First-principles data

gaseous Co(CO)(NO)(N2), name: carbonyl(dinitrogen)(nitrosyl)cobalt / ωB97M-V//ωB97X-D3(BJ) (remark: not checked against measurements; spin-contaminated) / first adiabatic ionization energy 7.03 eV / vertical electron affinity 0.84 eV
gaseous MoF3(NH2), name: amidotrifluoromolybdenum / B2GP-PLYP-D3(BJ)//ωB97X-D3(BJ) (remark: not checked against measurements) / first adiabatic ionization energy 8.09 eV / EA_adiab 1.55 eV / VDE of the anion 2.54 eV
gaseous GeF3Br, name: bromotrifluorogermane / CCSD(T)//ωB97X-D3(BJ) (remark: not checked against measurements) / first adiabatic ionization energy 11.77 eV / vertical electron affinity 0.37 eV / EA_adiab 1.69 eV / VDE of the anion 3.59 eV
gaseous ZnF2, name: zinc difluoride / CCSD(T)//ωB97X-D3(BJ) (remark: not checked against measurements) / first adiabatic ionization energy 13.95 eV / vertical electron affinity 0.30 eV / EA_adiab 0.83 eV / VDE of the anion 2.11 eV
gaseous CHBrI, name: bromoiodomethyl radical / ωB97M-V//ωB97X-D3(BJ) / first adiabatic ionization energy 7.92 eV
gaseous GaH2Br, name: bromodihydridogallium / PBE0-D3(BJ)//ωB97X-D3(BJ) (remark: not checked against measurements) / first adiabatic ionization energy 10.10 eV / vertical electron affinity 0.34 eV / EA_adiab 0.85 eV / VDE of the anion 1.79 eV
gaseous TiF2Cl2, name: dichlorodifluorotitanium / CCSD(T)//ωB97X-D3(BJ) (remark: not checked against measurements) / first adiabatic ionization energy 11.70 eV / vertical electron affinity 1.72 eV / EA_adiab 2.43 eV
gaseous GeH4, name: germane / PBE0-D3(BJ)//ωB97X-D3(BJ) (remark: not checked against measurements) / adiabatic ionization potential with rearrangement of the cation 10.22 eV